{"formula": "Ag1 Al1 Be1 Mg1 Te4", "sg": "I-4", "xc": "HSE06", "magnetic moment per atom [μ_B/atom]": 0.00}
{"formula": "Br1 I1 Pd1", "sg": "I-4", "xc": "evGW0", "calculated bandgap [eV]": 1.91}
{"formula": "magnesium hafnium sulfide (MgHf3S6)", "sg": "R-3", "xc": "r2SCAN+rVV10, from the Fermi surface", "mean plasma frequency [eV]": 3.71}
{"formula": "calcium magnesium telluride (CaMgTe2)", "sg": "R-3m", "case": "(10-14)-oriented surface", "xc": "r2SCAN+rVV10", "surface energy per unit area [J m⁻²]": 0.42}